DFT results

When VTi<sub>3</sub>Si<sub>8</sub> (Pmm2) (at the lattice parameters of HfTi<sub>3</sub>Si<sub>8</sub>) is calculated with PBEsol, the mean distance to the closest neighbouring atom is 2.509 Å and the average nearest-neighbor distance at the 10-coordinate V site is 2.641 Å.

We ran PBE on NbSi<sub>5</sub>C<sub>6</sub> (P3m1) (at the lattice parameters of GeSi<sub>5</sub>C<sub>6</sub>) and found that its mean distance to the closest neighbouring atom is 1.889 Å and its average nearest-neighbor distance at the 4-coordinate Nb site is 2.052 Å.

We ran PBEsol on a nanosheet of zirconium(IV) molybdate (+3.2% in-plane uniaxial strain perpendicular to the shortest lattice vector) and found that its mean distance to the closest neighbouring atom is 1.783 Å, its distance between the outermost atomic planes is 6.841 Å, its smallest first-neighbour distance of molybdenum is 1.684 Å, its distance from molybdenum to the furthest atom in its first coordination sphere is 1.804 Å and its transverse in-plane strain ε<sub>trans</sub> is -1.058 %.

When MnCuZnAl (P4mm) (+2.25% shear strain between [100] and [001]) is calculated with PBE, the mean distance to the closest neighbouring atom is 2.582 Å, the smallest first-neighbour distance of manganese is 2.566 Å and the distance from manganese to the furthest atom in its first coordination sphere is 2.763 Å.

When Mg<sub>3</sub>Cd<sub>3</sub>S<sub>5</sub>Se (P3m1) (+6.75% shear deformation between [1-100] and [11-20]) is calculated with PBE, the mean distance to the closest neighbouring atom is 2.512 Å, the smallest first-neighbour distance of magnesium is 2.461 Å and the distance from magnesium to the furthest atom in its first coordination sphere is 2.599 Å.

We ran PBE+D3(BJ) on TiVS<sub>4</sub> (P-3m1) (at the lattice parameters of TiSnS<sub>4</sub>) and found that its mean distance to the closest neighbouring atom is 2.441 Å and its average nearest-neighbor distance at the 6-coordinate V site is 2.427 Å.

We ran PBEsol on Ga<sub>5</sub>AlP<sub>4</sub>As<sub>2</sub> (Cm) ((100) plane strained biaxially by -4.5%, remaining dimensions unchanged) and found that its mean distance to the closest neighbouring atom is 2.302 Å, its smallest first-neighbour distance of arsenic is 2.358 Å and its distance from arsenic to the furthest atom in its first coordination sphere is 2.368 Å.

We ran PBEsol on BaCaGe<sub>2</sub>O<sub>6</sub> (P4/mmm) (at the lattice parameters of BaCaSn<sub>2</sub>O<sub>6</sub>) and found that its mean distance to the closest neighbouring atom is 2.174 Å and its average nearest-neighbor distance at the 6-coordinate Ge site is 2.040 Å.

We ran PBEsol on GeSiO<sub>4</sub> (Cmmm) ((001) plane strained biaxially by +2%, remaining dimensions unchanged) and found that its mean distance to the closest neighbouring atom is 1.830 Å, its smallest first-neighbour distance of silicon is 1.805 Å and its distance from silicon to the furthest atom in its first coordination sphere is 1.847 Å.

When TiHfCN (R3m) (+3.6% axial strain along [1-100] at fixed cross-section) is calculated with PBE, the mean distance to the closest neighbouring atom is 2.222 Å, the smallest first-neighbour distance of titanium is 2.196 Å and the distance from titanium to the furthest atom in its first coordination sphere is 2.295 Å.

We ran PBEsol on IrRh<sub>2</sub>Co<sub>3</sub> (Cm) (+6.75% shear deformation between [010] and [001]) and found that its mean distance to the closest neighbouring atom is 2.484 Å, its smallest first-neighbour distance of iridium is 2.489 Å and its distance from iridium to the furthest atom in its first coordination sphere is 2.692 Å.

When InGa<sub>3</sub>Al<sub>2</sub>P<sub>6</sub> (R3) (+1% axial strain along [1-100] at fixed cross-section) is calculated with PBEsol, the mean distance to the closest neighbouring atom is 2.378 Å, the smallest first-neighbour distance of gallium is 2.369 Å and the distance from gallium to the furthest atom in its first coordination sphere is 2.402 Å.

When cubic barium metastannate (Pm-3m) (+1% axial strain along [111] at fixed cross-section) is calculated with PBEsol, the mean distance to the closest neighbouring atom is 2.240 Å, the smallest first-neighbour distance of barium is 2.919 Å and the distance from barium to the furthest atom in its first coordination sphere is 2.938 Å.

When Ga<sub>2</sub>SeTe<sub>2</sub> (R-3m) (at the lattice parameters of Sb<sub>2</sub>SeTe<sub>2</sub>) is calculated with rev-vdW-DF2, the mean distance to the closest neighbouring atom is 2.828 Å and the average nearest-neighbor distance at the 6-coordinate Ga site is 2.891 Å.

We ran PBEsol on RbScRu2O6 (I-42m) (on the lattice of KScRu2O6) and found that its mean distance to the closest neighbouring atom is 2.028 Å and its average nearest-neighbor distance at the 20-coordinate Rb site is 2.975 Å.

We ran PBEsol on Ni3Sn2Sb2 (C2/m) (+0.75% shear strain between [010] and [100]) and found that its mean distance to the closest neighbouring atom is 2.573 Å, its smallest first-neighbour distance of nickel is 2.523 Å and its distance from nickel to the furthest atom in its first coordination sphere is 2.772 Å.

When a nanosheet of AsP (isotropic in-plane strain of -0.75%) is calculated with PBEsol, the mean distance to the closest neighbouring atom is 2.289 Å, the distance between the outermost atomic planes is 2.393 Å, the smallest first-neighbour distance of phosphorus is 2.203 Å and the distance from phosphorus to the furthest atom in its first coordination sphere is 2.374 Å.

When a nanosheet of GeBi<sub>2</sub>S<sub>2</sub>Te<sub>2</sub> (isotropic in-plane strain of +1.5%) is calculated with PBEsol, the mean distance to the closest neighbouring atom is 2.861 Å, the distance between the outermost atomic planes is 10.27 Å, the smallest first-neighbour distance of germanium is 2.795 Å and the distance from germanium to the furthest atom in its first coordination sphere is 2.795 Å.

When Zr<sub>6</sub>CoAl<sub>2</sub> (P-62m) (+4.5% axial strain along [11-20] at fixed cross-section) is calculated with PBEsol, the mean distance to the closest neighbouring atom is 2.780 Å, the smallest first-neighbour distance of zirconium is 2.577 Å and the distance from zirconium to the furthest atom in its first coordination sphere is 3.331 Å.

We ran PBE on InGa<sub>3</sub>AlSb<sub>5</sub> (R3m) ((0001) plane strained biaxially by +2%, remaining dimensions unchanged) and found that its mean distance to the closest neighbouring atom is 2.731 Å, its smallest first-neighbour distance of gallium is 2.708 Å and its distance from gallium to the furthest atom in its first coordination sphere is 2.762 Å.

When AuGaSSe (R3m) (at the lattice parameters of AuSbSSe) is calculated with PBE+D3(BJ) (remark: doubtful), the mean distance to the closest neighbouring atom is 2.447 Å.

We ran LDA on Zr<sub>2</sub>Ti<sub>3</sub>N<sub>5</sub> (R-3m) (+1.5% shear deformation between [0001] and [1-100]) and found that its mean distance to the closest neighbouring atom is 2.124 Å, its smallest first-neighbour distance of titanium is 2.102 Å and its distance from titanium to the furthest atom in its first coordination sphere is 2.128 Å.

When MgPdF<sub>4</sub> (Cmmm) ((010) plane strained biaxially by +2%, remaining dimensions unchanged) is calculated with PBE, the mean distance to the closest neighbouring atom is 2.081 Å, the smallest first-neighbour distance of fluorine is 2.027 Å and the distance from fluorine to the furthest atom in its first coordination sphere is 2.229 Å.

We ran rev-vdW-DF2 on a nanosheet of GeSc<sub>2</sub>Te<sub>4</sub> (isotropic in-plane strain of -1.2%) and found that its mean distance to the closest neighbouring atom is 2.831 Å, its distance between the outermost atomic planes is 11.12 Å, its smallest first-neighbour distance of tellurium is 2.766 Å and its distance from tellurium to the furthest atom in its first coordination sphere is 3.015 Å.